Simulation summary

Task: estimate the r2SCAN result for rhombohedral Rh3Ga5GeO14 [No. 146].
Answer: average volume per atom 10.8 Å³ per atom

Q: What does r2SCAN give for orthorhombic Mo2CS2 [No. 63]?
A: The average volume per atom is 19.6 Å³ per atom.